formula  space group  case  functional  result
Rh6In3B2Sn2  #189  -  MS-PBEl  density of states N(E) averaged over approximately E_F ± 0.4 eV 0.350 states/eV per atom
Sc4Ir2Au  R-3m  Nb substituting for Sc (11-fold site), 1 in 16  HSE  density of states N(E) averaged over approximately E_F ± 0.4 eV 0.376 states/eV per atom
PbSnIn2Au8Sb4  #65  -  WC  density of states N(E) averaged over approximately E_F ± 0.4 eV 0.436 states/eV per atom
TaNbGe  Pnma  Si substituting for Ge, 1 in 8  GGA-PBEsol  density of states N(E) averaged over approximately E_F ± 0.4 eV 0.394 states/eV per atom
Sr2Fe3O3S2  Pbam  Cl substituting for S, 1 in 8  DFT-LDA  density of states N(E) averaged over approximately E_F ± 0.4 eV 0.609 states/eV per atom; spin polarization around the Fermi energy -61.31 %; net spin magnetisation per cell 44.35 μ_B; maximum site-projected spin moment 3.345 μ_B
AlCoIrTi  #99  neutral Ir vacancy, 32-atom cell  HISS  density of states N(E) averaged over approximately E_F ± 0.4 eV 0.252 states/eV per atom
PtYAs  #194  Hf on the Y site (site 1 of 2), 1 in 12  HSE  density of states N(E) averaged over approximately E_F ± 0.4 eV 0.215 states/eV per atom
GaInCu4TiSc  #123  -  vdW-DF-C09  density of states N(E) averaged over approximately E_F ± 0.4 eV 0.644 states/eV per atom
CdSe  Fm-3m  Fe substituting for Cd, 1 in 16  r²SCAN  density of states N(E) averaged over approximately E_F ± 0.4 eV 0.184 states/eV per atom; spin polarization around the Fermi energy -74.40 %; net spin magnetisation per cell 4.679 μ_B; maximum site-projected spin moment 3.703 μ_B
Sn5Ge5Si2  #8  neutral Si-on-Ge antisite (next to 2 Ge and 2 Sn), 36-atom cell  HSE  density of states N(E) averaged over approximately E_F ± 0.4 eV 0.032 states/eV per atom
Pt5SnP  P4/mmm  neutral Pt vacancy (12-fold site), 28-atom cell  GGA-PBEsol  density of states N(E) averaged over approximately E_F ± 0.4 eV 0.337 states/eV per atom
AlFe5  #12  -  r²SCAN  density of states N(E) averaged over approximately E_F ± 0.4 eV 0.563 states/eV per atom; spin polarization around the Fermi energy -36.53 %; maximum site-projected spin moment 2.761 μ_B